Simulation summary

| formula | space group | case | functional | result |
|---|---|---|---|---|
| Ba₂SnP₂F₂ | P4̄m2 | gap: HSE06, wavelength: 589, thickness: 500 | r2SCAN with independent particles and HSE06's gap, at 589 nm | real refractive index (589 nm) 2.82; 589 nm birefringence 0.062 |
| K₂Na₃LiSb₂ | P4̄m2 | gap: HSE06, wavelength: 589, thickness: 500 | r2SCAN with independent particles and HSE06's gap, at 589 nm | real refractive index (589 nm) 3.29; 589 nm birefringence 0.006 |
| Li₁₁Ta₃O₉F₄ | Cm | - | an independent-particle absorption spectrum (r2SCAN+rVV10, shifted to HSE06's gap) | real refractive index (589 nm) 2.07; computed absorption onset relative to the band gap 0.42 eV |
| CaThV₂O₈ | I4̄m2 | - | r2SCAN with independent particles and HSE06's gap, at 589 nm | real refractive index (589 nm) 2.07 |